Simulation summary

formula  system  theory  remark  C_Q (e²qQ/h) of ¹⁷O [MHz]  quadrupole asymmetry parameter η
amorphous InGaZnO₄ with a low mass density of 5.24 g cm⁻³  O atom (bonded to 2 Ga and 1 Zn; 3.83 Å from the defect) at interstitial H (charge +1; as a hydroxyl; nearest metals Ga at 2.4 Å, Ga at 2.5 Å, Zn at 2.9 Å, Zn at 3.1 Å and Ga at 3.2 Å)  DFT (r2SCAN)  such values missed their lab check; a learned potential made the glass; the sign means little, as η is near 1  4.43  0.92